Computed values

Task: estimate the ωB97M-V//PBE0-D3(BJ) result for the gas-phase reaction ZrCl(NH2)3 → ZrCl(NH2)2 + NH2 (remark: not checked against measurements).
Answer: bond dissociation enthalpy, ΔH_298 418.0 kJ/mol, reaction free energy at 298 K and 1 bar 370 kJ/mol, reaction free energy at 500 K and 1 bar 338 kJ/mol and reaction free energy at 700 K and 1 bar 307 kJ/mol

Q: What does r²SCAN+rVV10 give for one Ar atom in Al3O3N in the amorphous state (at the migration bottleneck of one glass model, inside a ring with 5 Al, 1 N and 4 O members, centred 1.76 Å from the nearest atom before gas insertion, tightest contact 2.42 Å from guest Ar to host O) (remark: a learned potential made the glass; bonds of the glass change)?
A: The hopping distance for the barrier crossing is 5.1 angstrom, the maximum net host-atom displacement Δr_max for the jump is 1.1 angstrom, the single-jump E_a from the less stable side (coarser settings) is 1.24 eV and the energy barrier for that single jump from its lower-energy side at coarser settings is 2.14 eV.

Task: estimate the a collision-limit estimate on CCSD(T)//PBE0-D3(BJ) result for the gas-phase reaction TaCl5(PH3) → TaCl5 + PH3 (remark: not checked against measurements).
Answer: log10 of an upper bound on the high-pressure rate constant in s⁻¹ at 200 °C 10.8, log10 of an upper bound on the high-pressure rate constant in s⁻¹ at 300 °C 11.9 and log10 of an upper bound on the high-pressure rate constant in s⁻¹ at 400 °C 12.7

Q: What does PBEsol on r²SCAN+rVV10 geometries give for a ferroelectric Pca2_1 Hf0.5Zr0.5O2(001) film sandwiched between Ti-terminated TiN(111) electrodes under short-circuit conditions (8 cation planes across the film, ordered alloy, misfit taken up by straining the rock-salt TiN, abrupt single-domain approximation, P measured from cubic fluorite, 1/6 O inserted per terminal cation at the top interface, upward polarization) (remark: not checked against measurements; the reference film became distorted at an interface; includes any change in the interface's reconstruction)?
A: The relative formation energy ΔE_f (stoichiometric interface as zero, O2 reservoir at 0 K, uncorrected) is -5.16 eV per O added.

Q: What does r²SCAN+rVV10//rev-vdW-DF2 give for CH3OH/Ru(0001) (remark: the same calculation in rev-vdW-DF2 missed its lab check on binding energies)?
A: The harmonic Gibbs free energy of adsorption at 10 Pa and 200 °C is 0.26 eV, the harmonic Gibbs free energy of adsorption at 10 Pa and 300 °C is 0.49 eV and the harmonic Gibbs free energy of adsorption at 10 Pa and 400 °C is 0.72 eV.

Q: What does r²SCAN on HSE06 geometries give for Mn on Hf's site in monoclinic HfO2 (P21/c) (charge +1, spin 2, about C1 symmetry, nucleus: Mn with 6 O at 1.84 to 2.07 Å, part of the defect and with the most spin) (remark: the ground state is unsure)?
A: The spin-up minus spin-down electron count in the atom's Voronoi cell is 2.892 electrons.

Task: estimate the HSE06 result for the F-O pair (F_i–O_i) in 4H-carborundum (ground-state configuration in each charge state) (remark: not checked against measurements).
Answer: lowest principal value of the defect elastic dipole, q = -1, Fermi energy at the valence-band maximum (expansion positive) 10.2 eV, P_2 (principal elastic dipole components ordered P_1 ≤ P_2 ≤ P_3, positive = expansive), q = -1, E_F = E_VBM 15.1 eV and most positive principal value of the elastic dipole tensor for charge state -1, Fermi level pinned at the VBM (positive for an expansive defect) 45.1 eV

Task: estimate the r²SCAN+rVV10 result for the reaction HfCl4 → HfCl3* + Cl* (dissociative adsorption) on bare Rh(111) (0.99 nm² cell) (remark: r2SCAN+rVV10's magnetism here may be an artefact).
Answer: ΔZPE‡ (transition state minus adsorbed state) -0.01 eV, change in the transition-state energy on including ZPE, versus separated reactants 0.01 eV, zero-point energy correction to the adsorption energy before reaction 0.02 eV and zero-point energy correction to the reaction energy from the separated reactants to the product 0.01 eV